Calculated properties

Formula & Functional & Remark & Result \\
\hline
isolated Au adatom on W(110) under 1.5% biaxial compressive strain & PBEsol & not checked against measurements & lowest-barrier direction's hop activation energy 0.255 eV \\
single Co adatom on the Mo_0.75Cu_0.25 top layer of Mo(110) & RPBE & not checked against measurements; functionals disagree on its spin; the added element's arrangement is assumed & lowest-barrier direction's hop activation energy 0.655 eV; Ea for exchange with a surface atom 0.781 eV \\